DFT results

[HSE06+D3(BJ)] In2SnGeTe6 (P31m): CBM effective mass = 0.32 m0
[GGA-PBEsol] SrZn3Ag2 (P6/mmm), same cell size and shape as SrAu3Ag2: out-of-plane (c-axis) ρλ product = 10.35 10⁻¹⁶ Ω m²
[PET-OMat-S (machine-learned potential)] In3Al2P5 (R3m): cell volume per atom = 24 Å³ per atom
[PET-OMat-S (machine-learned potential)] Cs2PbSb2 (Ibam) (remark: without LO-TO splitting): highest optical phonon frequency at Γ = 133 cm^-1
[r2SCAN meta-GGA] Lu2SiGeS2 (P-4m2): calculated density = 7.398 g/cm³, mean nearest-neighbor separation = 2.657 Å, mean nearest-neighbour (NN) distance of germanium for a coordination number of 4 = 2.588 Å, mean nearest-neighbour (NN) distance of silicon for a coordination number of 4 = 2.588 Å
[DFT-LDA] Ti2LiAl3 (Cmmm): computed bandgap = 0.0 eV
[r²SCAN+D3(BJ)] α-quartz SiO2, +6.75% shear deformation between [1-100] and [0001]: computed bandgap = 6.6 eV [experimental value: unstrained SiO2 (quartz, P3121): band gap 9.3 eV (single crystal, 298 K, indirect)]
[TASK] HfTiSi2S8 (I-4m2), -2.25% [100] uniaxial strain, lateral dimensions fixed: computed smallest direct gap = 1.636 eV
[HSE06 hybrid DFT] Ga3AlNP3 (Pmm2): cell volume per atom = 18 Å³ per atom
[r2SCAN meta-GGA] SrPt3Tl2 (P6/mmm): computed bandgap = 0.0 eV
[r2SCAN meta-GGA] In6P3AsSb2 (P3m1), -1% uniaxial strain along [1-100]: lowest zone-center optical phonon frequency (negative if imaginary) = 26.07 cm^-1
[GGA-PBEsol] TiCoSi (P4/nmm), under 10 GPa pressure: cell volume per atom = 12 Å³ per atom
[PET-OMAD-S (machine-learned potential)] BaSc2S2Se2 (Cccm): cell volume per atom = 29 Å³ per atom
[vdW-DF-cx] CaIrAu (Imma) (remark: doubtful: it includes the strain energy of another functional's geometry): E_f = -0.4 eV/atom
[r²SCAN+SOC] Ba2SrCaS4 (P2/m): E_f = -2.4 eV/atom
[GGA-PBEsol] SbScF6 (R-3): cell volume per atom = 18 Å³ per atom